Calculated properties

Formula  System  Functional  Remark  Result
amorphous indium gallium oxide with an atomic In:Ga ratio of 1:2  O atom (neighbours Ga at 1.86 Å (which has 4 O), In at 2.02 Å (4 O), In at 2.34 Å (5 O); 1.7 Å from the defect) at an O vacancy (charge +2; the missing O was bonded to 2 In and 1 Ga; nearest metals In at 1.6 Å, Ga at 2.6 Å, In at 2.6 Å, Ga at 3.1 Å and Ga at 3.6 Å), 1 eV broadening, energy scale calibrated to ZnO's measured peak  LAK with a full core hole on r2SCAN geometries  not checked against measurements; a learned potential made the glass; includes a lasting rearrangement of the glass  peak cross-section of the O K-edge absorption (1st of 2 peaks) 1.00 Mb; peak cross-section of the O K-edge absorption (2nd of 2 peaks) 0.65 Mb
amorphous mixed oxide of indium, gallium and zinc in the atomic proportions 1:1:2  O atom (neighbours Ga at 1.79 Å (which has 4 O), Ga at 1.80 Å (4 O)), defect-free, quenched sample 7, 1 eV broadening, energy scale calibrated to ZnO's measured peak  r2SCAN with a full core hole  not checked against measurements; a learned potential made the glass  peak cross-section of the O K-edge absorption (1st of 2 peaks) 0.99 Mb; peak cross-section of the O K-edge absorption (2nd of 2 peaks) 0.33 Mb
amorphous mixed oxide of indium, gallium and zinc in the atomic proportions 10:1:1  O atom (of a hydroxyl; neighbours In at 2.14 Å (which has 6 O), In at 2.25 Å (6 O), In at 2.30 Å (6 O); H at 0.989 Å; 0.99 Å from the defect) at interstitial H (charge +1; as a hydroxyl; nearest metals In at 2.4 Å, In at 2.6 Å, In at 2.7 Å, In at 2.8 Å and In at 3.1 Å), 1 eV broadening, energy scale calibrated to ZnO's measured peak  r2SCAN with a full core hole  not checked against measurements; a learned potential made the glass  peak cross-section of the O K-edge absorption (1st of 3 peaks) 1.12 Mb; peak cross-section of the O K-edge absorption (2nd of 3 peaks) 0.97 Mb; peak cross-section of the O K-edge absorption (3rd of 3 peaks) 0.83 Mb
InGaZnO4 with an amorphous structure  O atom (neighbours Ga at 1.85 Å (which has 4 O), Zn at 2.07 Å (5 O), Zn at 2.12 Å (5 O), In at 2.18 Å (6 O)), defect-free, quenched sample 6, 1 eV broadening, energy scale calibrated to ZnO's measured peak  LAK with a full core hole on r2SCAN geometries  not checked against measurements; a learned potential made the glass  peak cross-section of the O K-edge absorption (1st of 2 peaks) 1.26 Mb; peak cross-section of the O K-edge absorption (2nd of 2 peaks) 0.76 Mb
amorphous gallium zinc oxide with an atomic Ga:Zn ratio of 1:2  O atom (neighbours Ga at 1.91 Å (which has 4 O), Ga at 1.94 Å (5 O), Ga at 2.02 Å (4 O), Zn at 2.35 Å (4 O)), defect-free, quenched sample 7, rearranged to a lower form, 1 eV broadening, energy scale calibrated to ZnO's measured peak  r2SCAN with half a core hole  not checked against measurements; a learned potential made the glass  peak cross-section of the O K-edge absorption (1st of 3 peaks) 1.17 Mb; peak cross-section of the O K-edge absorption (2nd of 3 peaks) 1.33 Mb; peak cross-section of the O K-edge absorption (3rd of 3 peaks) 0.46 Mb
amorphous indium gallium oxide with an atomic In:Ga ratio of 3:1  O atom (neighbours Ga at 1.93 Å (which has 4 O), In at 2.11 Å (5 O), In at 2.21 Å (6 O), In at 2.24 Å (6 O)), defect-free, quenched sample 5, 1 eV broadening, energy scale calibrated to ZnO's measured peak  r2SCAN with half a core hole  not checked against measurements; a learned potential made the glass  peak cross-section of the O K-edge absorption (1st of 2 peaks) 1.15 Mb; peak cross-section of the O K-edge absorption (2nd of 2 peaks) 1.13 Mb
amorphous gallium zinc oxide with an atomic Ga:Zn ratio of 1:5  O atom (neighbours Ga at 1.93 Å (which has 4 O), Zn at 1.99 Å (4 O), Zn at 2.06 Å (5 O), Zn at 2.16 Å (4 O)), defect-free, quenched sample 6, 1 eV broadening, energy scale calibrated to ZnO's measured peak  LAK with a full core hole on r2SCAN geometries  not checked against measurements; a learned potential made the glass  peak cross-section of the O K-edge absorption (the only peak) 1.47 Mb
amorphous indium gallium oxide with an atomic In:Ga ratio of 1:5  O atom (neighbours Ga at 1.85 Å (which has 4 O), Ga at 1.91 Å (4 O), Ga at 1.96 Å (4 O); 2.23 Å from the defect) at an O vacancy (charge +2; the missing O was bonded to 3 Ga; nearest metals Ga at 1.8 Å, Ga at 2.3 Å, Ga at 2.4 Å, Ga at 2.5 Å and In at 3.5 Å), 1 eV broadening, energy scale calibrated to ZnO's measured peak  LAK with a full core hole on r2SCAN geometries  not checked against measurements; a learned potential made the glass  peak cross-section of the O K-edge absorption (1st of 2 peaks) 1.46 Mb; peak cross-section of the O K-edge absorption (2nd of 2 peaks) 0.73 Mb
amorphous gallium zinc oxide with an atomic Ga:Zn ratio of 2:1  O atom (neighbours Ga at 1.84 Å (which has 4 O), Ga at 1.84 Å (5 O), Zn at 2.05 Å (4 O)), defect-free, quenched sample 5, 1 eV broadening, energy scale calibrated to ZnO's measured peak  LAK with a full core hole on r2SCAN geometries  not checked against measurements; a learned potential made the glass  peak cross-section of the O K-edge absorption (1st of 2 peaks) 0.94 Mb; peak cross-section of the O K-edge absorption (2nd of 2 peaks) 0.99 Mb
amorphous mixed oxide of indium, gallium and zinc in the atomic proportions 5:1:6  O atom (neighbours Zn at 2.03 Å (which has 5 O), In at 2.06 Å (5 O), In at 2.14 Å (5 O), In at 2.34 Å (6 O)), defect-free, quenched sample 5, 1 eV broadening, energy scale calibrated to ZnO's measured peak  LAK with a full core hole on r2SCAN geometries  not checked against measurements; a learned potential made the glass  peak cross-section of the O K-edge absorption (1st of 3 peaks) 1.00 Mb; peak cross-section of the O K-edge absorption (2nd of 3 peaks) 0.74 Mb; peak cross-section of the O K-edge absorption (3rd of 3 peaks) 0.36 Mb
amorphous In-Zn oxide (In:Zn = 1:2)  O atom (neighbours Zn at 2.03 Å (which has 5 O), In at 2.14 Å (6 O), Zn at 2.15 Å (4 O), In at 2.19 Å (5 O)), defect-free, quenched sample 4, 1 eV broadening, energy scale calibrated to ZnO's measured peak  r2SCAN with a full core hole  not checked against measurements; a learned potential made the glass  peak cross-section of the O K-edge absorption (1st of 2 peaks) 1.01 Mb; peak cross-section of the O K-edge absorption (2nd of 2 peaks) 0.81 Mb
amorphous Ga-Zn oxide (Ga:Zn = 1:1)  O atom (of a hydroxyl; neighbours Ga at 1.93 Å (which has 5 O), Zn at 2.02 Å (5 O), Zn at 2.14 Å (4 O); H at 0.983 Å; 0.98 Å from the defect) at interstitial H (charge +1; as a hydroxyl; nearest metals Zn at 2.3 Å, Ga at 2.6 Å, Ga at 2.6 Å, Zn at 2.6 Å and Zn at 2.7 Å), 1 eV broadening, energy scale calibrated to ZnO's measured peak  r2SCAN with a full core hole  not checked against measurements; a learned potential made the glass  peak cross-section of the O K-edge absorption (1st of 2 peaks) 1.07 Mb; peak cross-section of the O K-edge absorption (2nd of 2 peaks) 1.43 Mb
amorphous indium zinc oxide with an atomic In:Zn ratio of 2:1  O atom (neighbours Zn at 2.13 Å (which has 4 O), In at 2.16 Å (6 O), In at 2.16 Å (5 O), In at 2.24 Å (6 O); 1.73 Å from the defect) at an O vacancy (charge +2; the missing O was bonded to 3 In and 1 Zn; nearest metals Zn at 2.0 Å, In at 2.4 Å, In at 2.5 Å, In at 2.6 Å and In at 3.3 Å), 1 eV broadening, energy scale calibrated to ZnO's measured peak  LAK with a full core hole on r2SCAN geometries  not checked against measurements; a learned potential made the glass  peak cross-section of the O K-edge absorption (1st of 3 peaks) 1.07 Mb; peak cross-section of the O K-edge absorption (2nd of 3 peaks) 0.70 Mb; peak cross-section of the O K-edge absorption (3rd of 3 peaks) 0.46 Mb
amorphous gallium zinc oxide with an atomic Ga:Zn ratio of 5:1  O atom (neighbours Ga at 1.89 Å (which has 3 O), Ga at 1.98 Å (5 O), Ga at 2.06 Å (5 O); 3.02 Å from the defect) at an O vacancy (charge 0; the missing O was bonded to 3 Ga and 1 Zn; nearest metals Ga at 1.4 Å, Ga at 1.8 Å, Zn at 2.6 Å, Ga at 2.8 Å and Ga at 3.5 Å), 1 eV broadening, energy scale calibrated to ZnO's measured peak  LAK with a full core hole on r2SCAN geometries  not checked against measurements; a learned potential made the glass; includes a lasting rearrangement of the glass  peak cross-section of the O K-edge absorption (1st of 3 peaks) 0.88 Mb; peak cross-section of the O K-edge absorption (2nd of 3 peaks) 1.00 Mb; peak cross-section of the O K-edge absorption (3rd of 3 peaks) 0.36 Mb
amorphous In-Ga-Zn oxide (In:Ga:Zn = 2:1:1)  O atom (neighbours In at 2.12 Å (which has 5 O), In at 2.19 Å (6 O), In at 2.20 Å (6 O), In at 2.24 Å (6 O)), defect-free, quenched sample 8, 1 eV broadening, energy scale calibrated to ZnO's measured peak  r2SCAN with half a core hole  not checked against measurements; a learned potential made the glass  peak cross-section of the O K-edge absorption (1st of 3 peaks) 1.34 Mb; peak cross-section of the O K-edge absorption (2nd of 3 peaks) 1.10 Mb; peak cross-section of the O K-edge absorption (3rd of 3 peaks) 0.55 Mb
amorphous mixed oxide of indium, gallium and zinc in the atomic proportions 2:1:3  O atom (neighbours Ga at 1.77 Å (which has 4 O), Zn at 1.88 Å (4 O), Zn at 1.97 Å (4 O)), defect-free, quenched sample 2, 1 eV broadening, energy scale calibrated to ZnO's measured peak  LAK with a full core hole on r2SCAN geometries  not checked against measurements; a learned potential made the glass  peak cross-section of the O K-edge absorption (1st of 2 peaks) 1.13 Mb; peak cross-section of the O K-edge absorption (2nd of 2 peaks) 0.53 Mb
amorphous In-Ga-Zn oxide (In:Ga:Zn = 3:2:1)  O atom (neighbours Ga at 1.88 Å (which has 4 O), In at 2.14 Å (6 O), In at 2.23 Å (5 O), Ga at 2.24 Å (5 O)), defect-free, quenched sample 2, 1 eV broadening, energy scale calibrated to ZnO's measured peak  r2SCAN with a full core hole  not checked against measurements; a learned potential made the glass  peak cross-section of the O K-edge absorption (1st of 3 peaks) 1.35 Mb; peak cross-section of the O K-edge absorption (2nd of 3 peaks) 0.80 Mb; peak cross-section of the O K-edge absorption (3rd of 3 peaks) 0.43 Mb
amorphous indium zinc oxide with an atomic In:Zn ratio of 5:1  O atom (neighbours In at 2.06 Å (which has 5 O), In at 2.16 Å (5 O), In at 2.32 Å (6 O); 2.36 Å from the defect) at an O vacancy (charge +2; the missing O was bonded to 4 In; nearest metals In at 2.1 Å, In at 2.2 Å, In at 2.4 Å, In at 2.8 Å and In at 3.6 Å), 1 eV broadening, energy scale calibrated to ZnO's measured peak  r2SCAN with half a core hole  not checked against measurements; a learned potential made the glass  peak cross-section of the O K-edge absorption (1st of 4 peaks) 0.92 Mb; peak cross-section of the O K-edge absorption (2nd of 4 peaks) 0.77 Mb; peak cross-section of the O K-edge absorption (3rd of 4 peaks) 0.54 Mb; peak cross-section of the O K-edge absorption (4th of 4 peaks) 0.46 Mb
amorphous mixed oxide of indium, gallium and zinc in the atomic proportions 3:1:2  O atom (neighbours Ga at 1.81 Å (which has 4 O), In at 2.07 Å (6 O), In at 2.14 Å (6 O)), defect-free, quenched sample 6, 1 eV broadening, energy scale calibrated to ZnO's measured peak  r2SCAN with half a core hole  not checked against measurements; a learned potential made the glass  peak cross-section of the O K-edge absorption (1st of 2 peaks) 1.04 Mb; peak cross-section of the O K-edge absorption (2nd of 2 peaks) 0.97 Mb
amorphous mixed oxide of indium, gallium and zinc in the atomic proportions 3:1:1  O atom (neighbours In at 2.04 Å (which has 4 O), In at 2.05 Å (6 O), In at 2.10 Å (5 O)), defect-free, quenched sample 6, 1 eV broadening, energy scale calibrated to ZnO's measured peak  r2SCAN with half a core hole  not checked against measurements; a learned potential made the glass  peak cross-section of the O K-edge absorption (1st of 3 peaks) 1.24 Mb; peak cross-section of the O K-edge absorption (2nd of 3 peaks) 1.04 Mb; peak cross-section of the O K-edge absorption (3rd of 3 peaks) 0.44 Mb
Ga2O3 with an amorphous structure  O atom (neighbours Ga at 1.87 Å (which has 4 O), Ga at 1.97 Å (5 O), Ga at 1.99 Å (5 O)), defect-free, quenched sample 1, 1 eV broadening, energy scale calibrated to ZnO's measured peak  LAK with a full core hole on r2SCAN geometries  not checked against measurements; a learned potential made the glass  peak cross-section of the O K-edge absorption (1st of 3 peaks) 1.11 Mb; peak cross-section of the O K-edge absorption (2nd of 3 peaks) 0.63 Mb; peak cross-section of the O K-edge absorption (3rd of 3 peaks) 0.78 Mb
amorphous indium gallium oxide with an atomic In:Ga ratio of 2:1  O atom (of a hydroxyl; neighbours Ga at 1.91 Å (which has 4 O), Ga at 1.95 Å (5 O); H at 1.016 Å; 1.02 Å from the defect) at interstitial H (charge +1; as a hydroxyl; nearest metals Ga at 2.3 Å, Ga at 2.5 Å, In at 2.7 Å, In at 3.1 Å and In at 3.3 Å), 1 eV broadening, energy scale calibrated to ZnO's measured peak  LAK with a full core hole on r2SCAN geometries  not checked against measurements; a learned potential made the glass; includes a lasting rearrangement of the glass  peak cross-section of the O K-edge absorption (1st of 2 peaks) 0.74 Mb; peak cross-section of the O K-edge absorption (2nd of 2 peaks) 1.45 Mb
amorphous mixed oxide of indium, gallium and zinc in the atomic proportions 4:1:1  O atom (neighbours Ga at 1.88 Å (which has 5 O), Zn at 1.92 Å (4 O), In at 2.07 Å (5 O)), defect-free, quenched sample 5, rearranged to a lower form, 1 eV broadening, energy scale calibrated to ZnO's measured peak  r2SCAN with a full core hole  not checked against measurements; a learned potential made the glass  peak cross-section of the O K-edge absorption (1st of 4 peaks) 0.94 Mb; peak cross-section of the O K-edge absorption (2nd of 4 peaks) 0.72 Mb; peak cross-section of the O K-edge absorption (3rd of 4 peaks) 0.49 Mb; peak cross-section of the O K-edge absorption (4th of 4 peaks) 0.49 Mb
amorphous In-Ga-Zn oxide (In:Ga:Zn = 2:1:2)  O atom (neighbours Ga at 1.84 Å (which has 4 O), Zn at 1.87 Å (3 O), Zn at 1.91 Å (4 O); 3.33 Å from the defect) at an O vacancy (charge 0; the missing O was bonded to 2 In and 1 Zn; nearest metals In at 1.9 Å, Zn at 2.3 Å, Zn at 2.6 Å, In at 2.7 Å and Zn at 3.2 Å), 1 eV broadening, energy scale calibrated to ZnO's measured peak  r2SCAN with a full core hole  not checked against measurements; a learned potential made the glass; it may ionize in a larger cell  peak cross-section of the O K-edge absorption (1st of 5 peaks) 0.84 Mb; peak cross-section of the O K-edge absorption (2nd of 5 peaks) 0.80 Mb; peak cross-section of the O K-edge absorption (3rd of 5 peaks) 0.87 Mb; peak cross-section of the O K-edge absorption (4th of 5 peaks) 0.63 Mb; peak cross-section of the O K-edge absorption (5th of 5 peaks) 0.46 Mb
amorphous indium zinc oxide with an atomic In:Zn ratio of 1:3  O atom (neighbours Zn at 1.97 Å (which has 4 O), Zn at 2.02 Å (4 O), Zn at 2.04 Å (4 O), In at 2.22 Å (6 O)), defect-free, quenched sample 5, 1 eV broadening, energy scale calibrated to ZnO's measured peak  r2SCAN with a full core hole  not checked against measurements; a learned potential made the glass  peak cross-section of the O K-edge absorption (1st of 2 peaks) 1.17 Mb; peak cross-section of the O K-edge absorption (2nd of 2 peaks) 0.43 Mb
amorphous indium zinc oxide with an atomic In:Zn ratio of 1:5  O atom (neighbours Zn at 1.96 Å (which has 4 O), Zn at 2.01 Å (4 O), Zn at 2.04 Å (4 O), In at 2.17 Å (3 O); 2.91 Å from the defect) at an O vacancy (charge 0; the missing O was bonded to 2 In and 2 Zn; nearest metals In at 1.7 Å, Zn at 1.9 Å, Zn at 2.1 Å, In at 2.9 Å and Zn at 3.2 Å), 1 eV broadening, energy scale calibrated to ZnO's measured peak  r2SCAN with half a core hole  not checked against measurements; a learned potential made the glass; it may ionize in a larger cell  peak cross-section of the O K-edge absorption (1st of 2 peaks) 1.43 Mb; peak cross-section of the O K-edge absorption (2nd of 2 peaks) 0.50 Mb
amorphous mixed oxide of indium, gallium and zinc in the atomic proportions 2:3:1  O atom (neighbours Ga at 1.98 Å (which has 5 O), Zn at 2.04 Å (4 O), In at 2.11 Å (5 O), Ga at 2.21 Å (5 O)), defect-free, quenched sample 7, rearranged to a lower form, 1 eV broadening, energy scale calibrated to ZnO's measured peak  r2SCAN with half a core hole  not checked against measurements; a learned potential made the glass  peak cross-section of the O K-edge absorption (1st of 3 peaks) 1.13 Mb; peak cross-section of the O K-edge absorption (2nd of 3 peaks) 0.93 Mb; peak cross-section of the O K-edge absorption (3rd of 3 peaks) 1.20 Mb
amorphous mixed oxide of indium, gallium and zinc in the atomic proportions 1:3:6  O atom (neighbours Zn at 1.95 Å (which has 4 O), Zn at 1.99 Å (4 O), Zn at 2.01 Å (4 O), Zn at 2.11 Å (4 O)), defect-free, quenched sample 6, 1 eV broadening, energy scale calibrated to ZnO's measured peak  LAK with a full core hole on r2SCAN geometries  not checked against measurements; a learned potential made the glass  peak cross-section of the O K-edge absorption (1st of 5 peaks) 1.20 Mb; peak cross-section of the O K-edge absorption (2nd of 5 peaks) 0.99 Mb; peak cross-section of the O K-edge absorption (3rd of 5 peaks) 0.41 Mb; peak cross-section of the O K-edge absorption (4th of 5 peaks) 0.40 Mb; peak cross-section of the O K-edge absorption (5th of 5 peaks) 0.43 Mb
amorphous mixed oxide of indium, gallium and zinc in the atomic proportions 1:2:1  O atom (neighbours Ga at 1.85 Å (which has 4 O), Ga at 1.87 Å (4 O), Zn at 1.94 Å (3 O); 2.62 Å from the defect) at an O vacancy (charge 0; the missing O was bonded to 2 In, 1 Ga and 1 Zn; nearest metals Zn at 1.7 Å, In at 2.1 Å, In at 2.1 Å, Ga at 2.5 Å and In at 3.3 Å), 1 eV broadening, energy scale calibrated to ZnO's measured peak  r2SCAN with a full core hole  not checked against measurements; a learned potential made the glass  peak cross-section of the O K-edge absorption (1st of 4 peaks) 1.06 Mb; peak cross-section of the O K-edge absorption (2nd of 4 peaks) 1.09 Mb; peak cross-section of the O K-edge absorption (3rd of 4 peaks) 0.36 Mb; peak cross-section of the O K-edge absorption (4th of 4 peaks) 0.43 Mb
In2O3 with an amorphous structure  O atom (neighbours In at 2.12 Å (which has 6 O), In at 2.14 Å (6 O), In at 2.16 Å (5 O)), defect-free, quenched sample 6, 1 eV broadening, energy scale calibrated to ZnO's measured peak  LAK with a full core hole on r2SCAN geometries  not checked against measurements; a learned potential made the glass  peak cross-section of the O K-edge absorption (1st of 2 peaks) 0.99 Mb; peak cross-section of the O K-edge absorption (2nd of 2 peaks) 0.78 Mb